At the r2SCAN level, tetragonal Rh₂TiGa intermetallic (space group #139) shows a volume of 14.0 Å³ per atom. According to r²SCAN shifted to the HSE06 gap, ordered chalcopyrite ZnSnP₂ has a calculated optical absorption onset relative to Eg of 0.04 eV, a direct absorption onset at α = 10 μm⁻¹ of 2.57 eV, a linear absorption coefficient (direct transitions, 589 nm) of 3.9 per μm and an ideal solar conversion efficiency of a 0.5 micron thick PV cell without phonon-assisted absorption of 27.1 %. At the r2SCAN level, monoclinic lanthanum magnesium tantalum oxide La₃Mg₂TaO₉ (space group #14) shows a La 5d orbital occupancy per atom of 1.2, an occupied La 5d band centre relative to the VBM of -2.44 eV, a La 4f orbital occupancy per atom of 0.2, an occupied La 4f band centre relative to the VBM of -1.48 eV, a Ta 5d orbital occupancy per atom of 2.3 and an occupied Ta 5d band centre relative to the VBM of -3.81 eV. At the r²SCAN+rVV10 level, monoclinic sodium plutonium bromide NaPu₅Br₁₂ (space group #12) shows a volume of 33.7 Å³ per atom. At the r2SCAN level, LaAg2Zn9 (space group R-3m) shows a plasma frequency of 4.10 eV, an rms electron group velocity at EF of 6.81 ×10⁵ m/s, a resistivity–mean free path product (ρλ) of 20.9 ×10⁻¹⁶ Ω m², a minimum plasma frequency of 3.65 eV, a highest plasma frequency ωp in any direction of 4.31 eV and a best-axis ρλ of 19.3 ×10⁻¹⁶ Ω m². At the r²SCAN+rVV10 shifted to the HSE06 gap level, tetragonal zinc telluride ZnTe (space group #136) shows a calculated optical absorption onset relative to Eg of 0.05 eV, a direct absorption onset at α = 10 μm⁻¹ of 3.31 eV, a linear absorption coefficient (direct transitions, 589 nm) of 0.00 per μm and an ideal solar conversion efficiency of a 0.5 micron thick PV cell without phonon-assisted absorption of 13.0 %. At the r2SCAN level, trigonal Zr₃CSbN (space group #164) shows a reflectivity (450 nm) of 48 %, a reflectivity (550 nm) of 60 %, a reflectivity (633 nm) of 64 % and a reflectivity (650 nm) of 64 %. At the r2SCAN level, rhombohedral Sc₈C₃O (space group #166) shows a density of states at the Fermi level of 0.49 per eV per atom. According to r²SCAN+rVV10, Pa2Br8F (space group Immm) has a maximum sphere-projected spin moment of 0.45 Bohr magnetons. According to r²SCAN+rVV10 shifted to the HSE06 gap, monoclinic Cs₂TeS₄ (space group #12) has a calculated optical absorption onset relative to Eg of 0.25 eV, a direct absorption onset at α = 10 μm⁻¹ of 2.54 eV, a linear absorption coefficient (direct transitions, 589 nm) of 0.00 per μm and an ideal solar conversion efficiency of a 0.5 micron thick PV cell without phonon-assisted absorption of 12.1 %. At the r²SCAN+U+rVV10 level, TlCdFeCl5 (space group C2/c) shows a VB1–VB2 splitting in the spin channel of the VBM of 0.00 eV. According to HSE06, monoclinic YScO₂(O₂) (space group #8) has a calculated VBM–CBM gap of 5.45 eV.